With DFT-HSE06, we obtain for H_i near the SiO$_2$/GaN interfaces (polar faces of GaN) (1.6 Å into the amorphous SiO2 from interface 1, the Ga face, (0001), of GaN against SiO2, bonded to 1 O at charge +1, bonded to 1 Ga at charge -1) (remark: one site in one model; this method missed its lab check) an E(+1/-1) − E$_V$, with E$_V$ of GaN of 2.48 eV, a depth of the (+1/-1) level below the GaN conduction band minimum of 0.73 eV, an E$_t$ − E$_v$ (+1/-1), a-SiO$_2$ of 3.52 eV and a separation between the amorphous SiO$_2$ conduction-band edge and the +1/-1 trap level, E$_C$ − E$_t$ of 3.95 eV.

With DFT-HSE06, we obtain for interstitial K in α-quartz GeO2 [P3121] (with the pure elements as reservoirs) (remark: a lower state may be missing; not checked against measurements) a formation energy ΔE$_f$ with the Fermi level at the center of the bandgap of -1.36 eV, a stable charge state q at midgap E$_F$ of 1 e and a formation energy in the +1 charge state with the Fermi level at the valence band maximum of -4.15 eV.

With r2SCAN+rVV10, we obtain for an MFM capacitor at V = 0 (film: Pca21 Hf$_{0.5}$Zr$_{0.5}$O$_2$ (001), both electrodes: TiN (111) with Ti termination) (8 cation planes thick, ordered alloy, rock-salt TiN strained to fit the film, abrupt single-domain model, polarization counted from cubic fluorite, with Ta in place of all the outermost cations and 1/2 O added for each outermost cation at its top interface, polarized away from the top interface, planes counted from the interface that the polarization points away from) (remark: not checked against measurements; the film became distorted at an interface) a DOS at the Fermi level in cation layer 1 of 0.25 per eV per cation, a DOS at the Fermi level in cation layer 2 of 0.012 per eV per cation, a DOS at the Fermi level in cation layer 3 of 0.0014 per eV per cation, a DOS at the Fermi level in cation layer 4 of 0.00023 per eV per cation, a DOS at the Fermi level in cation layer 5 of 0.00079 per eV per cation and a DOS at the Fermi level in cation layer 6 of 0.012 per eV per cation.

With rev-vdW-DF2, we obtain for the band of the antisymmetric Si-O stretch of O bonded to two Si (one mode per cell) at the reacting site after the step SiMe3(NMe2) → SiMe3* + NMe2* on bare α-quartz SiO2(0001), closed by siloxane bridges (1.4 nm² cell) (remark: such values missed their lab check in r2SCAN+rVV10; the product may have lower forms) a vibrational frequency in the harmonic approximation of 1056 cm^-1.

With r2SCAN+rVV10//rev-vdW-DF2, we obtain for the reaction Al(C2H5)(Cp)* → Al(Cp)* + C2H5* on Al-terminated Ni2Al3(10-11) (remark: the same calculation in rev-vdW-DF2 missed its lab check; an adsorbate's ring lies on the surface, and has nearly left its metal; the barrier may be far too high, as the path may not begin at the reactant's lowest pose) an intrinsic activation energy of the surface step, from the adsorbed reactant of 0.70 eV.

With DFT-HSE06, we obtain for the Si dangling bond with one back bond each to Ge, O and Si near the SiO$_2$/Si$_{0.5}$Ge$_{0.5}$(001) interface (Si$_{0.5}$Ge$_{0.5}$ strained to Si) (0.7 Å into the Si0.5Ge0.5 from interface 2, total charge 0, reaction: Si-H + H′2 → Si-H′ + HH′) (remark: one path at one site in one model; the products have a lower arrangement; this method missed its lab check) an energy of the final state with respect to the neutral passivated site alone and a free H$_2$ molecule of 0.83 eV.

With HSE06 (relaxed in HSE06), we obtain for fluorine incorporated in place of oxygen in an amorphous Ga-Zn-O network (Ga-to-Zn ratio of 1 to 5) (avg. over sites) (remark: a learned potential made the glass; not checked against measurements) a Fermi level, counted upwards from the conduction band minimum, at which the ion takes two electrons and parts into a neutral O vacancy and a distant ion (charge +1) of 0.21 eV.

Calculations on an Au monomer at a close-packed step on Rh(100) with transition-state theory on r2SCAN+rVV10 with PBEsol's prefactor (remark: this method missed its lab check on barriers; the program warned about an electronic state; the slab's magnetism may be an artefact) yield a rate constant k(25 °C) per path for descent of the step by hopping of 0.072 s⁻¹, a rate constant k(100 °C) per path for descent of the step by hopping of 37 s⁻¹, a rate constant k(250 °C) per path for descent of the step by hopping of 44000 s⁻¹ and a rate constant k(400 °C) per path for descent of the step by hopping of 2.3e+06 s⁻¹.